According to transition-state theory on HSE06-D3(BJ)//r²SCAN+rVV10, the reaction O-H* + Ru(EtCp)2 → O-Ru(EtCp)* + EtCpH (Ru(EtCp)2 = bis(ethylcyclopentadienyl)ruthenium) at a full inhibitor layer of 1,3-diisopropylimidazol-2-ylidene (bound by IiPr + H* → C9H17N2*; 0.7 per nm²) on methylated a-SiO$_2$ representing SiOCH, with surface densities of 2.8 nm⁻² for Si-CH$_3$ and 1.4 nm⁻² for OH (10 Pa gas pressure, 1.45 nm² cell) (remark: not checked against measurements; one patch of a glass that a learned potential made; the slab may have a lower form; with estimated vibrations) has a lg(r$_{net}$ / s⁻¹) per site, competing pathways excluded, T = 150 °C of -28.2, a lg(r$_{net}$ / s⁻¹) per site, competing pathways excluded, T = 250 °C of -22.4 and a lg(r$_{net}$ / s⁻¹) per site, competing pathways excluded, T = 350 °C of -18.8.